Computed values

With HSE, we obtain for H interstitial near the interface of a-SiO2 and the (010) face of β-phase Ga2O3 (1.6 Å into the amorphous SiO2 from interface 2, bonded to 1 O at charge +1, bonded to 1 Ga at charge -1) (remark: one site in one model; a metastable level; includes a wider rearrangement of the stack; the H stays a proton, with its electrons on the stack's own atoms; its depth differs with its charge; this method missed its lab check; includes rebonding) a vertical level above valence band of β-Ga2O3 (charge 0 to -1) of 5.08 eV, an energy gained by relaxing the defect in charge state -1 from the geometry of charge state 0 of 2.70 eV, a vertical level above valence band of β-Ga2O3 (charge -1 to 0) of 0.58 eV, an energy gained by relaxing the defect in charge state 0 from the geometry of charge state -1 of 1.81 eV and a mass-weighted structural difference between the equilibrium geometries in charge states 0 and -1 of 15.4 amu^½ Å.